First-principles data

As2Te3(201) [C2/m]/HfO2(001) [P42/nmc] stack; r2SCAN+rVV10 with HSE06 band edges; valence offset (film less substrate): 3.61 eV; conduction offset (film less substrate): -2.03 eV